Computed values

r2SCAN meta-GGA predicts that the (10-1) surface of Ge(SO3)2 (P21/c) (ending in O over O and O, from the bulk band edges) has an EA of 4.49 eV.
r2SCAN meta-GGA predicts that the (3 1 2) face of Co5 Sb5 V4 (I4̄) (top layer Co, then CoSb, from the bulk band edges) has an EA of 4.01 eV.
r2SCAN meta-GGA predicts that the (10-11) surface of Ba6SrZr(BO3)6 (R-3) (ending in Ba over 2 O, from the bulk band edges) has an EA of -0.55 eV.
HSE06 hybrid DFT gives the (103) surface of Sr3V2H2O5 (Immm) (ending in H over Sr and VO, from the bulk band edges) an EA of 2.01 eV.
HSE06 hybrid DFT gives the (110) surface of La3BiO7 (Cmcm) (ending in half a plane of O over 3 O, from the bulk band edges) an EA of 3.71 eV.
HSE06 hybrid DFT gives the (1 0 0) face of Bi2 O9 Sr1 Ta2 (Aea2) (top layer a half-occupied layer of O, then SrBi₂Ta₂O₃, from the bulk band edges) an EA of 4.09 eV. When Bi2 O9 Sr1 Ta2 (Cmc21) is measured, the electron affinity is 3.4 eV (film, XPS).
HSE06 hybrid DFT gives the (1 1 0) face of Ag1 Cu2 P1 Se4 (I4̄2m) (top layer Se, then 2 Cu, from the bulk band edges) an EA of 4.85 eV.
HSE06 hybrid DFT gives the (01-11) surface of Hf2(CN2)N2 (P-3m1) (ending in N over N and Hf2C, from the bulk band edges) an EA of 2.68 eV.
r2SCAN meta-GGA gives the (101̄0) face of Al2 F9 Sc1 (P3̄m1) (top layer a half-occupied layer of F, then AlF, 2 F and ScF, from the bulk band edges) an EA of 3.86 eV.
HSE06 hybrid DFT gives the (0 1 0) face of monoclinic FeNbO₄ (P2/c) (top layer 2 O, then Fe, from the bulk band edges) an EA of 4.32 eV.
r2SCAN+rVV10 predicts that the (1 0 2) face of Ba2 Cl7 Gd1 (P2₁/c) (top layer 2 Cl, then Cl, from the bulk band edges) has an EA of 3.82 eV.
r2SCAN+U gives the (1 1 0) face of Cr1 Ge1 O6 Sb1 (P4₂nm) (top layer 3 O, then Cr₂Ge₂Sb₂O₆, from the bulk band edges) an EA of 5.27 eV.
HSE06 hybrid DFT gives the (-113) surface of Ca4GeN4 (P-1) (ending in CaN over Ca3GeN3, from the bulk band edges) an EA of 1.23 eV.
r2SCAN+rVV10 gives the (1 1 0) face of Cd1 Hg1 Se2 (I4̄2d) (top layer Cd1 Hg1 Se2, then Cd1 Hg1 Se2, from the bulk band edges) an EA of 5.56 eV.
HSE06 hybrid DFT predicts that the (0001) face of Br9 Nb2 Rb3 (P6₃/mmc) (top layer Rb, then 3 Br, from the bulk band edges) has an EA of 3.67 eV.
HSE06 hybrid DFT predicts that the (101̄0) face of Ba3 Mg1 Nb2 O9 (P3̄m1) (top layer a half-occupied layer of BaMgO, then 2 O, from the bulk band edges) has an EA of 1.32 eV.
r2SCAN meta-GGA gives the (331) surface of Li2AgSb (F-43m) (ending in half a plane of Li over Ag, from the bulk band edges) an EA of 2.76 eV.
r2SCAN meta-GGA gives the (2 1 1) face of B1 Mg3 N3 (P4/mmm) (top layer a half-occupied layer of Mg, then Mg and N, from the bulk band edges) an EA of 2.66 eV.
r2SCAN meta-GGA predicts that the (1 0 1) face of Cu2 Fe1 Se4 Si1 (I4̄2m) (top layer a half-occupied layer of Fe, then Se, from the bulk band edges) has an EA of 4.79 eV.
r2SCAN meta-GGA gives the (001) surface of TiSn3O8 (Immm) (ending in 2 O over TiSn3O4, from the bulk band edges) an EA of 5.25 eV.
HSE06 hybrid DFT gives the (001) surface of Hf2Pt2InSb (I-42d) (ending in 2 Pt over Hf2InSb, from the bulk band edges) an EA of 3.77 eV.
HSE06 hybrid DFT gives the (210) surface of SrCu2S2 (Pnma) (ending in S over S and Sr, from the bulk band edges) an EA of 3.09 eV.
r2SCAN meta-GGA gives the (0 1 0) face of wolframite-type InVO₄ (P2/c) (top layer 2 O, then In, from the bulk band edges) an EA of 5.06 eV.
r2SCAN+rVV10 gives the (0 1 0) face of Cu1 In1 Mn1 Te3 (Cm) (top layer Cu1 In1 Mn1 Te3, then Cu1 In1 Mn1 Te3, from the bulk band edges) an EA of 4.06 eV.
HSE06 hybrid DFT gives the (0 0 1) face of Ge2 Si1 Sn1 (I4̄2d) (top layer a half-occupied layer of Ge, then SnSi, from the bulk band edges) an EA of 3.72 eV.
HSE06 hybrid DFT gives the (011̄5) face of O8 Sr3 V2 (R3̄m) (top layer O, then 2 O, from the bulk band edges) an EA of 2.51 eV.
HSE06 hybrid DFT predicts that the (1 0 3) face of F2 Fe2 O1 Se2 Sr2 (I4/mmm) (top layer FeO, then Se, from the bulk band edges) has an EA of 2.49 eV.
r2SCAN meta-GGA predicts that the (0 0 1) face of Ca1 Ga2 S4 (Fddd) (top layer a half-occupied layer of Ca, then S, from the bulk band edges) has an EA of 1.87 eV.
r2SCAN meta-GGA predicts that the (001) surface of TlBF4 (Pnma) (ending in F over F and Tl, from the bulk band edges) has an EA of 2.11 eV.
HSE06 hybrid DFT gives the (101̄1) face of Ba4 Hf1 O6 (R3̄c) (top layer O, then 2 Ba, from the bulk band edges) an EA of -0.66 eV.
HSE06 hybrid DFT gives the (1 3 1) face of Pb1 S1 (Cmcm) (top layer Pb, then S, from the bulk band edges) an EA of 3.46 eV. In the lab, Pb1 S1 (Fm-3m) shows an electron affinity of 4.6 eV (300 K).
HSE06 hybrid DFT predicts that the (1 1 0) face of tetragonal ZnF₂ (top layer F, then Zn₂F₂, from the bulk band edges) has an EA of 4.26 eV.